Simulation summary

[LAK + Landauer transport] Ni-decorated Σ9 (114)[1-10] symmetric tilt grain boundary in bcc W, taking the place of tungsten atoms, 1.17 solute atoms per square nanometre (remark: the same calculation in r2SCAN missed its lab check on pure metals' clean boundaries; the functionals differ widely on the added resistance; may not be converged): increase in resistance-area product over the clean boundary = 0.070 fΩ m², ASR (area-specific resistance) = 1.61 fΩ m², mean probability of electron backscattering at the interface = 55.2 %, Landauer G/A = 0.3431 ×10¹⁵ S/m²